Simulation summary

| Crystal | System | Method | Remark | E_bind(H) referenced to H interstitial 3.9 Å deep in a-SiO2, EF = EV of GaN, positive for binding [eV] | H dissociation energy to an interstitial site 3.9 Å into a-SiO2, midgap EF of GaN (positive if bound) [eV] |
|---|---|---|---|---|---|
| an O vacancy with added H near the interface of SiO2 on the polar faces of GaN | 1.4 Å into the amorphous SiO2 from interface 2, the N face, (000-1), of GaN against SiO2 | r²SCAN | one site in one model; includes a wider rearrangement of the stack; the passivant doesn't stay bonded at the defect; a nearby site is lower; a lower state of another sort isn't counted; not checked against measurements | -1.48 | -1.48 |